Computed values

optB86b-vdW predicts that Tl₃ClBr₂ (P6̄m2) (shear strain of +2.25% between the [0001] and [11̄00] directions) has a calculated minimum direct band gap of 1.816 eV.

r²SCAN predicts that Pb3ZrHf2O9 (Cmmm) has a D_calc of 9.437 g cm⁻³, an average nearest-neighbor distance ⟨dNN⟩ of 2.185 angstrom, a cell length a of 5.863 angstrom, a cell length b of 17.64 angstrom, a unit-cell parameter c of 4.130 angstrom and a ⟨d⟩ from the Hf site to its 6 NNs of 2.068 angstrom.